According to DFT (r2SCAN), Al₂CuNi (space group P4/mmm, No. 123) (-1% (001) biaxial strain) has a strain normal to the (001) plane of 1.362 %.